DFT results

compound & system & functional & remark & intrinsic E_c from the steepest slope of the path (forward) [MV/cm] & intrinsic coercive field from the maximum slope of the switching path, backward [MV/cm] \\
\hline
wurtzite GaN with Mg on 25% of the cation sites and Zr on 25% of the cation sites & stress-free, one quasi-random Ga24Mg12Zr12N48 cell, uniform polarization reversal through the layered hexagonal structure & r²SCAN & the same calculation in r2SCAN+rVV10 missed its lab check; real films switch at far lower fields & 12.7 & 13.6 \\